1. a Si dangling bond (backed by two C and one N) near the interface of nitrided SiO2 on 4H-SiC(11-20), 0.6 Å into the 4H-SiC from interface 2, total charge -1, reaction: Si-H + H in a bond of the channel → bare Si + H2: HSE06 hybrid DFT (remark: one path at one site in one model; the bonds that change differ from those named; this method missed its lab check) energy of the initial state relative to the neutral dangling bond alone, H2 in the gas and an electron at the conduction edge of 4H-SiC -0.81 eV, energy of the transition state relative to the neutral dangling bond alone, H2 in the gas and an electron at the conduction edge of 4H-SiC 0.75 eV, energy of the final state relative to the neutral dangling bond alone, H2 in the gas and an electron at the conduction edge of 4H-SiC 0.23 eV